Nb3O7F (Cm) was studied in r²SCAN (remark: signs depend on the cell's orientation), where its piezoelectric strain tensor component d11 equals 0.1 pC/N, its piezoelectric strain tensor component d12 equals -0.1 pC/N, its piezoelectric strain tensor component d13 equals 0.1 pC/N, its piezoelectric strain tensor component d15 equals 0.8 pC/N, its piezoelectric strain tensor component d24 equals 0.7 pC/N and its piezoelectric strain tensor component d26 equals 0.5 pC/N.

Within HSE06+SOC, ScSbS3 (P2_1/m) is found to have an undoped conductivity σ divided by scattering time τ at 600 K of 1.5e-05 ×10¹⁸ per Ω m s and an undoped conductivity σ divided by scattering time τ at 900 K of 0.0018 ×10¹⁸ per Ω m s.

Within r2SCAN+U, Mg2Mn2Ta2O9 (P-3c1) (remark: without LO-TO splitting) is found to have a maximum zone-center phonon frequency (no LO-TO splitting) of 800 cm^-1.

PrCuS2 (P2_1/c) (temp. 300 K) was studied in r²SCAN, where its frequency at which the normalised accumulated lattice thermal conductivity for 100 nm crystallites reaches 50% equals 43 cm^-1 and its frequency at which the normalised accumulated lattice thermal conductivity for 100 nm crystallites reaches 90% equals 147 cm^-1.